Calculated properties

Compound	Space group	Functional	V/N [Å³ per atom]
Mg3Fe5Mo4O16	P-1, #2	r2SCAN+U	11.3